Calculated properties

DFT (PBEsol) gives BaPH (R3m) (remark: doubtful) a ⟨ε∞⟩ of 7.452 and a long-wavelength index of refraction (isotropic average) of 2.730. MACE-MPA-0 (machine-learned potential) gives ordered W2Si0.25Ge0.75 (No. 89) a Voigt–Reuss–Hill shear modulus of 98.73 GPa, a VRH Young's modulus of 269.9 GPa, an elastic constant C11 of 488.9 GPa, an elastic constant C12 of 301.3 GPa, an elastic constant C13 of 259.7 GPa and an elastic constant C33 of 439.1 GPa. hybrid DFT (HSE06) gives NbWIrCu (No. 25) an average DOS within approximately ±0.2 eV of the Fermi level of 0.478 states/eV per atom and an average vF of 5.323 10⁵ m/s. HISS predicts that Fr3CsPt2H4 (Amm2) has a calculated lowest direct bandgap of 2.290 eV. PET-OMAD-S (machine-learned potential) predicts that LaYMo2N6 (No. 6) has a formation energy of -0.9 eV/atom. AM05 gives ordered MnIn0.5Al0.5 (No. 123) (remark: doubtful: it includes the strain energy of another functional's geometry) a formation energy of 0.0 eV/atom. r2SCAN+D3(BJ)-ATM gives SrYAgSe3 (No. 63) a volume of 25 Å^3/atom. rev-vdW-DF2 gives ZrRh2Li (No. 123) a lowest optical-branch frequency at the BZ center (negative for an imaginary mode) of 111.0 1/cm. rMS-RPBEl predicts that LaNiPdAs2 (No. 119) (+0.5% biaxial strain in the (110) plane) has a calculated Eg of 0.0 eV. hybrid DFT (HSE06) gives Hg3PbSe4 (No. 215) a volume of 32 Å^3/atom. DFT (r2SCAN) predicts that Sc3PtZn2 (No. 164) has a phonon-limited basal-plane resistivity at 300 K of 37.77 μΩ-cm, a phonon-limited electrical resistivity ρc at 300 K of 52.74 μΩ-cm, a λe-ph of 0.545 and an electronic mean free path at T = 300 K of 3.465 nm. DFT (PBEsol) predicts that WV2C2Si (No. 194) (on the lattice of WTi2C2Si) (remark: doubtful) has a phonon-limited basal-plane resistivity at 300 K of 56.42 μΩ-cm, a phonon-limited electrical resistivity ρc at 300 K of 106.6 μΩ-cm, a λe-ph of 1.085 and an electronic mean free path at T = 300 K of 1.460 nm.